With harmonic transition-state theory on r2SCAN+rVV10//rev-vdW-DF2, we obtain for the reaction Al(N(CH3)2)3* → Al(N(CH3)2)2* + N(CH3)2* on Al-terminated RuAl(100) precovered with 1.9 (EtCp) per nm² (1.61 nm² cell) (remark: the same calculation in rev-vdW-DF2 missed its lab check on clean surfaces' barriers; the layer rearranges into a higher form than its reference, and a lower one may exist; the layer has a lower arrangement that the search missed; the search may have missed a lower arrangement of the layer; may be too fast, as any rise to the separated fragments isn't counted) a 200 °C forward rate constant, log10(k/s⁻¹) of 2.7, a 300 °C forward rate constant, log10(k/s⁻¹) of 4.6 and a 400 °C forward rate constant, log10(k/s⁻¹) of 5.9.
With HSE06 ΔSCF on r2SCAN geometries, we obtain for the fluorine–gallium complex (Fᵢ–Ga_Ge) in Ge (at the measured lattice, charge 0, atom: Ga with 1 F at 1.93 Å and 3 Ge at 2.39 to 2.40 Å, part of the defect) (remark: such values missed their lab check, which had only other elements; one k-point can split like atoms by about 0.3 eV) a Ga 2p binding energy minus that of gallium substituting for germanium in charge state -1 of 0.71 eV.
With r2SCAN-D4//rev-vdW-DF2, we obtain for solid C9H27Ge3P (SMILES [CH3][Ge]([CH3])([CH3])[P]([Ge]([CH3])([CH3])[CH3])[Ge]([CH3])([CH3])[CH3]) (molecular crystal, space group P21/c, 4 formula units per primitive cell, hypothetical packing copied from the Si analogue) (remark: the same calculation in rev-vdW-DF2 missed its lab check on differences between like compounds; melting and decomposition are ignored) a log10 of the vapor pressure in Pa at 0 °C of 1.0, a log10 of the vapor pressure in Pa at 25 °C of 2.2, a log10 of the vapor pressure in Pa at 50 °C of 3.3, a log10 of the vapor pressure in Pa at 100 °C of 5.0 and a subl. temp. (VP = 1 mmHg) of 296 K.
With LAK on r2SCAN geometries, we obtain for a Zn atom (bonded to 4 O; to 5 O without the defect; 2.75 Å from the defect) at interstitial H (charge -1; as H on metal; nearest metals Zn at 1.6 Å, Zn at 1.7 Å, Zn at 2.8 Å, Zn at 2.8 Å and Ga at 3.0 Å) in a-In–Ga–Zn–O with cation ratio In:Ga:Zn = 2:1:3 (remark: such values missed their lab check; a learned potential made the glass; usually not the lowest form at this charge) a QCC C_Q for Zn-67 of -19.5 MHz.
With rev-vdW-DF2, we obtain for the band of the bend of CH bonded to two C (the 3rd highest in wavenumber of 9 such; 2 modes per cell) at the reacting site after the step N-H* + SiPh(OMe)3 → N-SiPh(OMe)2* + MeOH on NH₂/NH-terminated β-Si₃N₄(0001) (6.0 NH₂ nm⁻², 6.0 NH nm⁻²) (lateral cell size 1.5 nm²) (remark: not checked against measurements; the product may have lower forms) an integrated IR absorption intensity per cell, polarised along the surface normal of 0.9 km/mol.
Calculations on boron substituting for silicon with added hydrogen close to the interface between SiO₂ and Si(001) (distance from interface 1 into the Si: 0.6 Å) with r2SCAN meta-GGA (remark: one site in one model; one charge is only metastable; the same calculation in HSE06 missed its lab check) yield a +1/0 CTL with respect to the VBM of Si of -1.87 eV, a 0/-1 CTL with respect to the VBM of Si of 2.83 eV, a 0/-2 CTL with respect to the VBM of Si of 1.82 eV and a -1/-2 CTL with respect to the VBM of Si of 0.81 eV.
Calculations on the recoil ejection of O from the surface of bare rutile TiO2(110) (kick 50° from the outward normal at a random open azimuth to the O atom, which has 2 O-Ti bonds to the surface and is outermost, 1.15 nm² cell at 0 K, one trajectory after a recoil of 11.1 eV) with r2SCAN molecular dynamics yield a m(O) within the atomic spheres at t = 7.31 fs of 0.00 μ_B, a m(O) within the atomic spheres at t = 17.29 fs of 0.78 μ_B, a m(O) within the atomic spheres at t = 34.46 fs of 1.04 μ_B, a m(O) within the atomic spheres at t = 59.36 fs of 1.35 μ_B and a m(O) within the atomic spheres at t = 83.94 fs of 1.48 μ_B.
Calculations on the reaction Rh(MeCp)(chd)(g) + 11/2 O3(g) → Rh(s) + C6H6(g) + 6 CO2(g) + 9/2 H2O(g) (chd: 1,3-cyclohexadiene) with RPBE//rev-vdW-DF2 (remark: this method missed its lab check, putting depositions too far uphill) yield a ΔE_rxn (electronic) of -42.57 eV, a ΔrG at 200 °C, pi = 1 bar for every gas of -45.72 eV, a ΔrG at 300 °C, pi = 1 bar for every gas of -46.42 eV and a ΔrG at 400 °C, pi = 1 bar for every gas of -47.11 eV.
With rev-vdW-DF2, we obtain for the band of the Si-H stretch of SiH bonded to two Ge and Si (one mode per cell) at the reacting site after the step BH3(g) → BH2* + H* (at the two atoms of one dimer (bare Si and bare Si)) on Si₀.₂₅Ge₀.₇₅(001)-2×1 (clean) (lateral cell size 2.5 nm²) (remark: the product may have lower forms) a mean length of the bonds involved in the stretch of 1.514 Å.
With r2SCAN+rVV10, we obtain for antipolar o-ZrO₂ (Pbca) with 12.5% of cation sites occupied by Al and 6.25% by W (0 GPa, Zr₂₆Al₄W₂O₆₄ quasirandom supercell, single configuration) a mean Bader net atomic charge on aluminum of 2.60 e, a mean Bader net atomic charge on zirconium of 2.68 e, a mean Bader net atomic charge on tungsten of 3.13 e and a mean Bader net atomic charge on oxygen of -1.35 e.
With HSE06 on r2SCAN geometries, we obtain for Ag interstitial in a-Zr₂Al₂O₇ (average of the lowest-energy sites of the cells) (remark: not checked against measurements; a learned potential made the glass; charge or spin leaves the guest in some cells) a transition level (-1/+1) above Ev of 4.20 eV.
Calculations on the gas-phase ion-pair formation e⁻ + MoO2Cl2(OH2) → MoOCl2(OH2)⁺ + O⁻ + e⁻ with CCSD(T)//ωB97X-D3(BJ) (remark: not checked against measurements; some of this molecule's thresholds have a large triples correction) yield a thermochemical onset at 0 K of 12.39 eV.
Calculations on the magnesium–lithium complex (MgAl–LiAl) in AlN (ground-state configuration in each charge state) with HSE06 hybrid DFT (remark: the pair may not be bound; not checked against measurements) yield a defect relaxation volume in charge state -2 at EF = E_VBM of 8.9 Å^3, an Ω_rel for q = -2 with EF at the conduction-band minimum of -5.1 Å^3, a gradient of formation energy against tensile biaxial strain, (001) plane, charge -2, p-type limit (EF at VBM) of -470 meV/%, a minimum ∂E_form/∂ε over orientations, uniaxial tension along [100] with lateral relaxation, charge state -2, Fermi level at Ev of -169 meV/% and a strain coefficient of the formation energy (tension positive) for uniaxial loading along [100] with free lateral relaxation, most positive over orientations, charge -2, Fermi level at EV of -166 meV/%.
With HSE06 hybrid DFT, we obtain for substitutional carbon on the oxygen site (CO) in alpha-Al₂O₃ (total magnetization (μB): 1 for q = +3, 0 for q = +2) (remark: it has rearranged away from the named sites; such barriers missed their lab check, and real ones can be far lower) a Marcus activation energy for electron capture by the defect in charge state +3 of 2.42 eV, a classical barrier to hole trapping by the defect in charge state +2, from configuration-coordinate curves of 0.06 eV and a Marcus hole-capture barrier, q = +2 of 0.05 eV.
Calculations on an O atom (bonded to 3 Hf at 2.01 to 2.22 Å; 2.5 Å from the defect's centre; 4.9 Å into the monoclinic HfO2(001) from the electrode's outer plane) at F on O's site (2.7 Å into the monoclinic HfO2(001) from the electrode's outer plane) in a stack of monoclinic HfO2(001) between Ti3AlC(001) electrodes with LAK ΔSCF on r2SCAN geometries (remark: atoms' shifts narrowly missed their lab check; one small model of the interface; atoms move off their sites; the stack's own moments are left out; the shift's zero is unsure by a few tenths of an eV) yield an O 1s XPS chemical shift relative to the average binding energy 3–5.5 Å from the metal electrode in defect-free monoclinic HfO₂(001) of -0.40 eV.
Calculations on Sn on Ga's site next to interstitial H in zinc-blende GaAs (F-43m) (charge +1, spin 1/2, about C3v symmetry, nucleus: Ga with 4 As at 2.44 to 2.48 Å and 1 H at 2.74 Å, 4.1 Å from the atom with the most spin, mean of 3 alike) with DD-PBE0 on HSE06 geometries (remark: this charge is never the stable one) yield a ∫(ρ↑ − ρ↓) dV over the atom's Voronoi cell of 0.011 electrons.
With BEEF-vdW on rev-vdW-DF2 geometries, we obtain for an ordered monolayer of the sulfonic acid C18H38O3S (R-SO3H → RSO3* + H*, R = octadecyl, H* on a surface anion) on unmodified GaN (10-10) surface (remark: this kind of calculation missed its lab check) an optimal packing density among 2.43, 3.04 and 4.06 (lowest energy per molecule) of 3.04 molecules/nm².
Calculations on a Zn atom (bonded to 4 O at 1.91 to 2.09 Å) in a-In–Ga–Zn–O with cation ratio In:Ga:Zn = 2:1:2 (melt-quench model no. 7, without defects) with HSE06 on r2SCAN geometries (remark: such values missed their lab check; a learned potential made the glass; the sign means little, as η is near 1) yield a QCC C_Q for Zn-67 of -27.5 MHz.
Calculations on a short-circuited oxide capacitor of tetragonal PbTiO₃ (001) (P4mm) on SrRuO₃(001) and under SrVO₃(001), both electrodes with SrO termination (17 cation planes thick, ending in TiO2, cubic perovskite SrRuO3 and cubic perovskite SrVO3 strained to fit the film, abrupt single-domain model, polarized away from the top interface, reached by spontaneous reversal from the opposite polarity, planes counted from the interface that the polarization points away from) with r2SCAN+rVV10 (remark: not checked against measurements) yield an out-of-plane polar shift between the cation and anion sublattices at cation layer 1 of 0.26 Å, an out-of-plane polar shift between the cation and anion sublattices at cation layer 2 of 0.26 Å, an out-of-plane polar shift between the cation and anion sublattices at cation layer 3 of 0.22 Å, an out-of-plane polar shift between the cation and anion sublattices at cation layer 4 of 0.27 Å, an out-of-plane polar shift between the cation and anion sublattices at cation layer 5 of 0.22 Å and an out-of-plane polar shift between the cation and anion sublattices at cation layer 6 of 0.27 Å.
Calculations on the band of the Si-O stretch of OH bonded to Si (mixed with the motion of the slab's own bonds; 4 modes per cell) at the reacting site before the step O-H* + SiH3(NiPr2) → O-SiH3* + HNiPr2 on amorphous SiO2 with 4.1 OH per nm² (1.5 nm² cell) with rev-vdW-DF2 (remark: not checked against measurements; one small patch, and a learned potential made the glass) yield an integrated IR absorption intensity per cell, polarised along the surface normal of 220 km/mol.
With ωB97M-V/C-PCM//B3LYP-D4, we obtain for the aqueous oxidation of the Si-Si bond of Si(OH)3-Si(SiH3)2GeH3 (a cluster model of SiGe) by HO2⁻ (3 further explicit waters, etchant at 1 mol/L, multistep oxidation) (remark: this method missed its lab check) an effective activation Gibbs energy at 25 °C (maximum rise above the lowest preceding minimum, reactants included) of 36.2 kJ mol⁻¹ and a log10 k (Eyring, per bond, k in s⁻¹, 25 °C, 1 M etchant) of 6.5.
Calculations on an ordered monolayer of the phosphonic acid C6H7O3P (R-PO(OH)2 → RPO3H* + H*, R = phenyl, H* on a surface anion) on bare rutile GeO2(110) (4.2 molecules per nm², 3 per cell) with BEEF-vdW on rev-vdW-DF2 geometries (remark: this kind of calculation missed its lab check; sensitive to the slab's thickness; such changes were mostly too negative; not every molecule is bonded to the surface; protons moved, so the layer isn't quite the equation's product) yield a Φ_coated − Φ_uncoated (step in E_vac at zero band bending) of -3.01 eV.
Calculations on an O atom (of a hydroxyl; neighbours Zn at 2.03 Å (which has 4 O), Zn at 2.13 Å (5 O), In at 2.19 Å (5 O); H at 1.011 Å; 1.01 Å from the defect) at interstitial H (charge -1; as a hydroxyl; nearest metals Zn at 2.5 Å, Zn at 2.6 Å, Zn at 2.6 Å, Zn at 2.7 Å and In at 2.7 Å) in amorphous In-Zn-O with In:Zn = 1:5 with LAK on r2SCAN geometries (remark: such values missed their lab check; a learned potential made the glass; it may ionize in a larger cell; metals trap two of the electrons, and in HSE06 such forms are almost never as stable as charge +1; includes a lasting rearrangement of the glass) yield a C_Q(¹⁷O) of -4.09 MHz and a η (EFG) of 0.62.
With HSE06 hybrid DFT, we obtain for interstitial O near the SiO₂ interfaces with the +c and −c polar faces of 4H-SiC (interface model 3) (5.6 Å into the 4H-SiC from interface 1 (4H-SiC Si face (0001) against SiO₂), q=+2 bonding 1 C + 2 Si, q=-2 bonding 4 Si) (remark: one site in one model; a charge may be bound only by the small cell) a net spin magnetic moment in charge state -1 of 1 μ_B, a closest-neighbor bond length of the O atom, to C, charge state -1 of 1.403 Å, an IAO charge on the oxygen atom (q = -1) of -0.66 e and a peak single-atom spin from Hirshfeld population analysis, on Si, in the -1 charge state of 0.18 μ_B.